Computed values

Formula; Space group; Case; Functional; Remark; Result; lab value
AuInSn2; -; thin (110)-oriented layer, thickness t ≈ 7 Å (ordered-cell indices), Pd substitution at the outermost In sites; PBE; doubtful; electronic DOS in a window of about ±0.2 eV centered on the Fermi energy 0.519 states/eV per atom; -
(1 0 0)-oriented ordered Ta0.5Nb0.5As0.5P0.5 surface; Imm2; 10.1 Å thick film; r2SCAN; -; electronic DOS in a window of about ±0.2 eV centered on the Fermi energy 0.467 states/eV per atom; -
(1 1 1)-oriented L12 Fe3Ga surface; -; 8.3 Å thick film; r2SCAN+rVV10; -; "electronic DOS in a window of about ±0.2 eV centered on the Fermi energy 0.626 states/eV per atom; spin polarisation of the electronic states near the Fermi level -65.11 %; largest local spin magnetic moment μ_spin 2.793 Bohr magnetons"; -
(0 0 1)-oriented beta-MnB surface; -; 4.1 Å thick film; r2SCAN; -; "electronic DOS in a window of about ±0.2 eV centered on the Fermi energy 0.540 states/eV per atom; spin polarisation of the electronic states near the Fermi level -66.78 %; largest local spin magnetic moment μ_spin 3.545 Bohr magnetons"; -
(1 0 0)-oriented ordered Zr0.5Ti0.5Si surface; Pmn21; 7.4 Å thick film; r2SCAN; -; electronic DOS in a window of about ±0.2 eV centered on the Fermi energy 0.523 states/eV per atom; -
(11-20)-oriented TiTaC2 surface; R-3m; 7.7 Å thick film; PBEsol; -; electronic DOS in a window of about ±0.2 eV centered on the Fermi energy 0.345 states/eV per atom; -
In2B; Pnnm; -; PBE; -; electronic DOS in a window of about ±0.2 eV centered on the Fermi energy 0.326 states/eV per atom; -
WRuN; P4/nmm; -; PBE; -; electronic DOS in a window of about ±0.2 eV centered on the Fermi energy 0.723 states/eV per atom; -
beta-tin Si; I41/amd; (110) surface, 10.2 Å film; PBE; doubtful: the k-mesh, or the interpolation on it, may be too coarse; electronic DOS in a window of about ±0.2 eV centered on the Fermi energy 0.408 states/eV per atom; -
(0 1 0)-oriented TiTaAl4 surface; Amm2; 5.9 Å thick film; PBE; -; electronic DOS in a window of about ±0.2 eV centered on the Fermi energy 0.640 states/eV per atom; -
W2Mo; I4/mmm; (001) surface, 4.7 Å film; WC; -; electronic DOS in a window of about ±0.2 eV centered on the Fermi energy 2.023 states/eV per atom; -
Cu3Sn; -; thin (0001)-oriented layer, ca. 9 Å thick, outermost tin exchanged for gallium; LDA; doubtful; electronic DOS in a window of about ±0.2 eV centered on the Fermi energy 0.447 states/eV per atom; -
(1 1 0)-oriented rock-salt ZrN surface; -; 11.4 Å thick film; WC; -; electronic DOS in a window of about ±0.2 eV centered on the Fermi energy 0.422 states/eV per atom; -
LiRuGa2; -; (110) film, about 11 Å thick, with Ge for the outermost Ga; RPBE; -; electronic DOS in a window of about ±0.2 eV centered on the Fermi energy 0.545 states/eV per atom; -
(10-10)-oriented GeTe surface; P63/mmc; 14.7 Å thick film; PW91; doubtful; electronic DOS in a window of about ±0.2 eV centered on the Fermi energy 0.170 states/eV per atom; -
(1 1 0)-oriented zinc-blende FeN surface; -; 7.5 Å thick film; PBE; doubtful; electronic DOS in a window of about ±0.2 eV centered on the Fermi energy 0.595 states/eV per atom; -
(11-20)-oriented HfTaC2 surface; R-3m; 9.7 Å thick film; PBE; -; electronic DOS in a window of about ±0.2 eV centered on the Fermi energy 0.381 states/eV per atom; -
FeCl2; R-3m; -; LDA; -; "electronic DOS in a window of about ±0.2 eV centered on the Fermi energy 0.828 states/eV per atom; mean carrier speed at the Fermi energy 1.390 10⁵ m/s; spin polarisation of the electronic states near the Fermi level -100 %; largest local spin magnetic moment μ_spin 3.387 Bohr magnetons"; ordered moment 4.4 μB (hexagonal, for Fe, neutron diffraction)
Ta; Im-3m; (110) surface, 13.9 Å film; PBEsol; -; electronic DOS in a window of about ±0.2 eV centered on the Fermi energy 1.238 states/eV per atom; -
(1 0 0)-oriented CaMnSi surface; P4/nmm; 9.8 Å thick film; PBE; -; "electronic DOS in a window of about ±0.2 eV centered on the Fermi energy 0.780 states/eV per atom; spin polarisation of the electronic states near the Fermi level -17.82 %; largest local spin magnetic moment μ_spin 2.529 Bohr magnetons"; -
(0 1 0)-oriented CoNiSi surface; Pnma; 5.5 Å thick film; PBEsol; -; electronic DOS in a window of about ±0.2 eV centered on the Fermi energy 1.156 states/eV per atom; -
TiSi; Cmmm; -; PBEsol; -; electronic DOS in a window of about ±0.2 eV centered on the Fermi energy 0.564 states/eV per atom; -
L12 AlCu3; Pm-3m; (111) surface, 8.5 Å film; PBEsol; doubtful; electronic DOS in a window of about ±0.2 eV centered on the Fermi energy 0.387 states/eV per atom; -
ZrTaC2; P4/mmm; -; PBEsol; -; "electronic DOS in a window of about ±0.2 eV centered on the Fermi energy 0.287 states/eV per atom; mean carrier speed at the Fermi energy 7.359 10⁵ m/s"; -